DFT results

monoclinic K2Li3Br5 [C2/m, no. 12]
functional: SCAN+rVV10
remark: doubtful: it includes the strain energy of another functional's geometry
formation enthalpy: -2.0 eV atom⁻¹

cubic YSc3Rh4Te4 [P-43m, no. 215]
functional: HSE06
formation enthalpy: -1.4 eV atom⁻¹

Ni3V2O8 [Cmce]
functional: HSE06
remark: doubtful: it includes the strain energy of another functional's geometry
formation enthalpy: -2.0 eV atom⁻¹

hexagonal Y6Ga2Al [P-62m, no. 189]
functional: HSE06
remark: doubtful: it includes the strain energy of another functional's geometry
formation enthalpy: -0.4 eV atom⁻¹

tetragonal LaScAl2 [P4/mmm, no. 123]
functional: r²SCAN
formation enthalpy: -0.4 eV atom⁻¹

monoclinic MoWVSe6 [Cm, no. 8]
functional: PET-OMat-S (machine-learned potential)
remark: doubtful: it includes the strain energy of another functional's geometry
formation enthalpy: -0.6 eV atom⁻¹

monoclinic PdAu2Sn6 [C2/m, no. 12]
functional: vdW-DF-cx
remark: doubtful: it includes the strain energy of another functional's geometry
formation enthalpy: -0.1 eV atom⁻¹

tetragonal Ga5Al2Sb7 [I-4m2, no. 119]
functional: PBEsol
formation enthalpy: -0.1 eV atom⁻¹

rhombohedral Sb3Se4 [R-3m, no. 166], two-dimensional (2D) nanosheet, 1 layer
functional: PET-OMat-S (machine-learned potential)
remark: doubtful: it includes the strain energy of another functional's geometry
formation enthalpy: -0.2 eV atom⁻¹

ZrTe3 [P21/m]
functional: LDA
remark: doubtful: it includes the strain energy of another functional's geometry
formation enthalpy: -0.7 eV atom⁻¹

triclinic Cd2SiGePAs3 [P1, no. 1]
functional: PET-MAD-S 1.6+D3(BJ) (machine-learned potential)
formation enthalpy: -0.2 eV atom⁻¹

tetragonal Sc4HfRu [P4/mmm, no. 123]
functional: HSE06
remark: doubtful: it includes the strain energy of another functional's geometry
formation enthalpy: -0.3 eV atom⁻¹

tetragonal HfZr3Ir4Sb4 [P-42m, no. 111]
functional: HSE06
formation enthalpy: -0.9 eV atom⁻¹

Cd3SnPb2As3Sb3 [Cm]
functional: LDA
formation enthalpy: 0.1 eV atom⁻¹

Zr7TaC4N4 [Pm]
functional: r2SCAN+SOC
formation enthalpy: -1.3 eV atom⁻¹

hexagonal Zr6FeGaSn [P-6, no. 174]
functional: GAM
formation enthalpy: -0.3 eV atom⁻¹